Computed values

When chalcopyrite CuGaTe2 (I-42d) is calculated with HSE06 hybrid DFT, the computed electronic band gap is 1.40 eV. Experimentally, it has a band gap of 1.24 eV (300 K, p-type). We ran DD-RSH-CAM with spin-orbit coupling on Cs2ZrO3 (Cmcm) and found that its computed electronic band gap is 7.15 eV. When Cu₂CaSiSe₄ (Pmn2₁) is calculated with HSE06 hybrid DFT, the computed electronic band gap is 2.44 eV. When V₈CoMg₇O₁₆ (P1̄) is calculated with HSE06 hybrid DFT, the computed electronic band gap is 1.91 eV. We ran r2SCAN meta-GGA on HfRb₂F₆ (P3̄m1) and found that its computed electronic band gap is 8.18 eV. We ran HSE06 hybrid DFT on NbRbSBr₄ (C2) and found that its computed electronic band gap is 2.75 eV. When Pt₁₅OsB₁₆ (Cm) is calculated with r2SCAN meta-GGA, the computed electronic band gap is 0.00 eV. When chalcopyrite-type SnZnP₂ is calculated with DD-r²SCANH with spin-orbit coupling, the computed electronic band gap is 1.70 eV. When it is measured, the band gap is 1.45 eV (298 K).